We ran LDA on the polar Pca2₁ phase of HfO2 with 12.5 cat.% Y and 6.25 cat.% Mo (cell and ions relaxed to zero stress, single Hf26Y4Mo2O64 SQS cell) (remark: not checked against measurements) and found that its a lattice parameter is 5.215 angstrom, its lattice parameter b is 5.010 angstrom and its c-axis length is 5.028 angstrom.
We ran RPBE ΔSCF on r²SCAN+rVV10 geometries on an F atom (bonded to 2 Ru of the surface) of the adsorbed product of the step WF6 → WF5* + F* on Ru(0001) slab with an ordered (2×2) overlayer of O adatoms in threefold hcp positions (¼ monolayer) (surface coverage 0.99 nm⁻²) (remark: not checked against measurements; the product may have lower forms) and found that its BE(F 1s) + Φ(adsorbate-free surface) − BE(F 1s, F bonded to W in WF6 gas) is -5.28 eV.